First-principles data

At the r2SCAN and PBEsol+U level, orthorhombic Mn₂SiSe₄ in Pnma, orthorhombic shows a static relative permittivity of 13.8.
At the HSE06+SOC level, electron carriers in hexagonal SrCuAs in P6₃/mmc, hexagonal shows a peak relaxation-time-normalized power factor at 300 K of 18 ×10¹⁰ W/(m K² s), a peak relaxation-time-normalized power factor at 600 K of 43 ×10¹⁰ W/(m K² s) and a peak relaxation-time-normalized power factor at 900 K of 80 ×10¹⁰ W/(m K² s).
According to r2SCAN+rVV10, orthorhombic ZrGeTe₄ in Cmc2₁, orthorhombic has a one-dimensional rms displacement of Zr atoms at 298 K of 0.091 Å, a one-dimensional rms displacement of Ge atoms at 298 K of 0.103 Å and a one-dimensional rms displacement of Te atoms at 298 K of 0.107 Å.
According to r2SCAN meta-GGA, cubic In₃S₄ in Fd-3m, cubic has a room-temperature resistivity of 150.0 μΩ-cm.
At the r2SCAN+SOC level, electron carriers in monoclinic YGeF₇ in P2₁, monoclinic shows a S at carrier concentration 1e+18 cm⁻³ and T = 600 K of -557 μV/K, a S at carrier concentration 1e+19 cm⁻³ and T = 600 K of -360 μV/K, a S at carrier concentration 1e+20 cm⁻³ and T = 600 K of -175 μV/K and a S at carrier concentration 1e+21 cm⁻³ and T = 600 K of -42 μV/K.
According to r2SCAN meta-GGA, α-NaCuPO₄ (at 300 K) has an a-axis lattice thermal conductivity of 1.9 W/m·K, a LTC along the b-axis of 1.2 W/m·K and a κph ∥ c of 1.8 W/m·K.
At the r2SCAN meta-GGA level, tetragonal Hf₂Ge in I4/mcm, tetragonal shows a total e–ph coupling constant of 0.31, a partial λ of the lowest three phonon branches relative to λ_tot of 16 %, a superconducting Tc of 0.00 K, an anisotropic superconducting transition temperature of 0.00 K, a Sommerfeld constant γ including the electron-phonon factor (1 + λ) of 3.9 mJ/(K² mol of formula units) and a spin-summed Fermi-level DOS of 0.42 per eV per atom.
At the r2SCAN meta-GGA level, orthorhombic Cs₂Li₃GaO₄ in Ibam, orthorhombic shows a mean on-site interatomic force constant (IFC) for Cs of 53 N/m, a mean on-site interatomic force constant (IFC) for Li of 80 N/m, a mean on-site interatomic force constant (IFC) for Ga of 364 N/m and a mean on-site interatomic force constant (IFC) for O of 150 N/m.